Computed values

OFR2 gives Ta3NbRu2 (P-1) (remark: doubtful: the cells may differ in a second way, such as a distortion that only some of them made, so their differences needn't come from the stated change) a density of states within about 0.4 eV of the Fermi energy of 0.751 states/eV per atom.

rev-vdW-DF2 gives Hf4ZrSe8Te2 (P3m1) a density of states within about 0.4 eV of the Fermi energy of 0.197 states/eV per atom.

PBEsol+SOC gives Co2La3N6 (I4/mmm, No. 139) a density of states within about 0.4 eV of the Fermi energy of 0.759 states/eV per atom, a maximum local spin moment of 0.586 Bohr magnetons and a maximum magnitude of the site-projected orbital moment of 0.028 Bohr magnetons.

r²SCAN predicts that C12H16Cl2AuN4O2 (P-1, No. 2) (-1.6% (001) biaxial strain) (remark: doubtful: the average over energy may be far from the value at the Fermi level itself, and can even change the other way) has a density of states within about 0.4 eV of the Fermi energy of 0.073 states/eV per atom.

HISS predicts that Co3Nb2Zn2 (R-3m, No. 166) (NM calculation) has a density of states within about 0.4 eV of the Fermi energy of 0.239 states/eV per atom.

r2SCAN+SOC predicts that Ca2Nb2SnGe (Cmcm) (-1% uniaxial strain along [010]) has a density of states within about 0.4 eV of the Fermi energy of 0.615 states/eV per atom.

LDA gives FeMg4Ni4Ru3Ta4 (P-43m, No. 215) a density of states within about 0.4 eV of the Fermi energy of 0.681 states/eV per atom.

HSE06+D3(BJ) gives VWS2Se2 (P-3m1) a density of states within about 0.4 eV of the Fermi energy of 0.111 states/eV per atom, a DOS spin polarization near EF of -42.88 % and a maximum local spin moment of 1.032 Bohr magnetons.